Simulation summary

r2SCAN+rVV10 run on isolated slab with 8 metal-atom layers built from bulk P21/c HfO2 in the (011) orientation, 3 HF adsorbed on each surface per 37 Å² cell (remark: not checked against measurements) finished: avg. cation Bader charge, cation layer no. 1 from surface, avg. of both faces = 2.71 e, avg. cation Bader charge, cation layer no. 2 from surface, avg. of both faces = 2.66 e, avg. cation Bader charge, cation layer no. 3 from surface, avg. of both faces = 2.65 e, avg. cation Bader charge, cation layer no. 4 from surface, avg. of both faces = 2.65 e
r2SCAN+rVV10 run on free-standing ZrO2 slab (parent phase: antipolar orthorhombic Pbca, orientation: (100), cation layers: 3), indices based on a 10.1 × 5.3 × 5.1 Å unit cell, bare surfaces (remark: not checked against measurements; it may have no barrier to the lower form; only metastable) finished: average Bader charge on the cations of cation plane 1, counting from the surface of higher vacuum energy = 2.57 e, average Bader charge on the cations of cation plane 2, counting from the surface of higher vacuum energy = 2.66 e, average Bader charge on the cations of cation plane 3, counting from the surface of higher vacuum energy = 2.58 e
r2SCAN+rVV10 run on substrate-free Hf0.5Zr0.5O2 film 8 cation layers thick, cut parallel to the (112) plane of the tetragonal P42/nmc crystal, indexed with a = 3.6 Å, b = 3.6 Å, c = 5.2 Å, Hf and Zr on alternating planes, each surface with 1 added O in peroxide form per 37 Å² (remark: not checked against measurements) finished: avg. cation Bader charge, cation layer no. 1 from surface, avg. of both faces = 2.61 e, avg. cation Bader charge, cation layer no. 2 from surface, avg. of both faces = 2.65 e, avg. cation Bader charge, cation layer no. 3 from surface, avg. of both faces = 2.69 e, avg. cation Bader charge, cation layer no. 4 from surface, avg. of both faces = 2.67 e